Compound & Symmetry & Functional & Result \\
\hline
Ag$_2$TeS$_3$ & Cc, no. 9 & HSE06 & calculated minimum vertical gap between the valence and conduction bands 1.97 eV; calculated band-gap energy (incl. SOC) 1.94 eV \\
SnRb$_2$As$_2$Se$_6$ & P$\bar{3}$, no. 147 & HSE06 & calculated minimum vertical gap between the valence and conduction bands 1.40 eV \\